Simulation summary

Compound & Case & Theory & Bond length from Mn to the ligand's O [Å] & Shortest bond length from Mn to water [Å] & Longest bond length from Mn to water [Å] \\
\hline
[Mn(NO$_{3}$)(H$_{2}$O)$_{5}$]⁺ dissolved in water & octahedral, sextet, ligand bound by 1 O; ligand, in any protonation state: nitrate & B3LYP-D4/C-PCM with no outer waters & 2.218 & 2.205 & 2.217 \\